Simulation summary

[DFT-HSE06] CaZnGe (P63/mmc): electronic density of states near the Fermi level (within about 0.2 eV) = 0.123 states/eV per atom
[DFT-HSE06] Nb5Sn (Cmmm, no. 65): electronic density of states near the Fermi level (within about 0.2 eV) = 0.609 states/eV per atom
[DFT-r2SCAN] YRhAu2(100) surface (I-4m2, no. 119), 10.4 Å thick: electronic density of states near the Fermi level (within about 0.2 eV) = 0.463 states/eV per atom
[DFT-PBEsol] Ir3Ni7 (C2/m): electronic density of states near the Fermi level (within about 0.2 eV) = 1.776 states/eV per atom, GH = 121.9 GPa, Hill Young's modulus EH = 319.2 GPa, VRH Poisson's ratio = 0.310, polycrystalline longitudinal sound velocity = 5.576 km s⁻¹, vt (polycrystal) = 2.928 km s⁻¹
[DFT-HSE06] AlSn4 (Ccce), (001) surface, 9.9 Å film: electronic density of states near the Fermi level (within about 0.2 eV) = 0.373 states/eV per atom
[DFT (LDA)] Ir2Rh(0001) surface (P-3m1, no. 164), 19.8 Å thick: electronic density of states near the Fermi level (within about 0.2 eV) = 1.186 states/eV per atom
[DFT-PBEsol] CoPt(001) surface (P4/nmm, no. 129), 14.4 Å thick: electronic density of states near the Fermi level (within about 0.2 eV) = 1.111 states/eV per atom, spin polarization near EF = -50.86 %, maximum atom-resolved spin moment = 1.882 μB
[DFT-HSE06] TiPd3Zn2 (P4/mmm, no. 123): electronic density of states near the Fermi level (within about 0.2 eV) = 0.269 states/eV per atom, spin polarization near EF = 28.08 %, maximum atom-resolved spin moment = 0.777 μB
[DFT-r2SCAN] Sr2Ag(101) surface (I4/mcm, no. 140), 10.5 Å thick: electronic density of states near the Fermi level (within about 0.2 eV) = 0.867 states/eV per atom
[HISS] La3AuGa3Ge2 (P-62m), (10-10) surface, 18.9 Å film: electronic density of states near the Fermi level (within about 0.2 eV) = 0.335 states/eV per atom
[DFT-HSE06] NiHfAs2, (001) film, about 13 Å thick (on the ordered crystal's own axes): electronic density of states near the Fermi level (within about 0.2 eV) = 0.310 states/eV per atom
[DFT-r2SCAN] ordered Ta0.2Nb0.8(001) surface (I4/m, no. 87), 6.5 Å thick: electronic density of states near the Fermi level (within about 0.2 eV) = 1.429 states/eV per atom